Compound, Space group, Method, Modulus of rigidity [GPa], Modulus of elasticity in tension [GPa], Lateral contraction ratio ν, Crystallographic density D_x [g/cm3], Hydrostatic bulk modulus [GPa], A_U
SrNi4As3, P4/mmm, r²SCAN, 28.6, 77.8, 0.36, 6.84, 91.3, 0.82
SrPd4SnP2, "P4/mmm, tetragonal", r²SCAN, 34.7, 94.9, 0.37, 7.89, 117, 1.5
MgRuRhSb, "F-43m, cubic", r²SCAN, 84.9, 219, 0.29, 9.45, 176, 0.12
Ag5Al3, "C2/m, monoclinic", r²SCAN, 32.9, 89.4, 0.36, 7.82, 106, 2.4
Y4ScMg5, "P4/mmm, tetragonal", r²SCAN, 27.3, 68.3, 0.25, 3.23, 45.7, 2.6
VNCl4, "P-1, triclinic", r²SCAN+U+rVV10, 7.4, 18.9, 0.28, 2.56, 12.6, 5.0
Sc7Ni2S2, "Imm2, orthorhombic", r²SCAN, 45.8, 117, 0.28, 4.01, 87.5, 0.21
MgPt6Zn5, Immm, r²SCAN, 71.1, 189, 0.33, 14.7, 185, 0.75
Sr2FeAuO6, "C2/m, monoclinic", r²SCAN+U, 27.6, 78.3, 0.42, 7.06, 160, 37
LaPdSiN, "P4/nmm, tetragonal", r²SCAN, 61.0, 160, 0.31, 7.13, 136, 0.35
ordered Ba0.5Sr0.5Mg, "P4/mmm, tetragonal", r²SCAN, 11.5, 28.5, 0.24, 2.88, 18.2, 2.0
Y5Rh2Au, "I4/mcm, tetragonal", r²SCAN, 18.2, 50.5, 0.39, 7.22, 72.9, 0.27